monoclinic FeBi4S7 [C2/m] was studied in DFT (r2SCAN), where its mean Bader charge (Bi) equals 1.37 e, its mean Bader charge (Fe) equals 1.13 e and its mean Bader charge (S) equals -0.95 e.
cubic SnAuHf6 [Pm-3] was studied in DFT (r2SCAN), where its mean Bader charge (Hf) equals 0.66 e, its mean Bader charge (Au) equals -2.32 e and its mean Bader charge (Sn) equals -1.62 e.
monoclinic C7H6N2O3S2 [C2/c] was studied in r²SCAN+rVV10, where its mean Bader charge (C) equals 0.18 e, its mean Bader charge (H) equals 0.32 e, its mean Bader charge (O) equals -1.41 e, its mean Bader charge (N) equals -1.35 e and its mean Bader charge (S) equals 1.88 e.
Within r²SCAN+rVV10, triclinic C16H4F10N4 [P-1] is found to have a mean Bader charge (C) of 0.69 e, a mean Bader charge (H) of 0.13 e, a mean Bader charge (N) of -1.23 e and a mean Bader charge (F) of -0.67 e.
Within DFT (r2SCAN), KV3O6(SeO3)2 [P63] is found to have a mean Bader charge (K) of 0.92 e, a mean Bader charge (V) of 2.32 e, a mean Bader charge (Se) of 2.15 e and a mean Bader charge (O) of -1.02 e.
trigonal Zn2EuSrO2S2 [P3m1] was studied in DFT (r2SCAN), where its mean Bader charge (Sr) equals 1.56 e, its mean Bader charge (Eu) equals 1.57 e, its mean Bader charge (Zn) equals 1.01 e, its mean Bader charge (O) equals -1.40 e and its mean Bader charge (S) equals -1.18 e.
Within DFT (r2SCAN), tetragonal PdMnNb2 [P4/mmm] is found to have a mean Bader charge (Nb) of 0.56 e, a mean Bader charge (Mn) of -0.20 e and a mean Bader charge (Pd) of -0.91 e.
Within DFT (r2SCAN), tetragonal BiAuZr6 [I4/mmm] is found to have a mean Bader charge (Zr) of 0.51 e, a mean Bader charge (Au) of -1.74 e and a mean Bader charge (Bi) of -1.32 e.
cubic ordered Ba0.75Sr0.25Au [Im-3m] was studied in DFT (r2SCAN), where its mean Bader charge (Ba) equals 1.22 e, its mean Bader charge (Sr) equals 1.38 e and its mean Bader charge (Au) equals -1.26 e.
Within DFT (r2SCAN), tetragonal BiPO4 [I41/amd] is found to have a mean Bader charge (Bi) of 2.19 e, a mean Bader charge (P) of 3.86 e and a mean Bader charge (O) of -1.51 e.
Within DFT (r2SCAN), Sm3Ru [Pnma] is found to have a mean Bader charge (Sm) of 0.78 e and a mean Bader charge (Ru) of -2.35 e.
Ca3La3Au4 [Amm2] was studied in DFT (r2SCAN), where its mean Bader charge (Ca) equals 1.12 e, its mean Bader charge (La) equals 1.32 e and its mean Bader charge (Au) equals -1.83 e.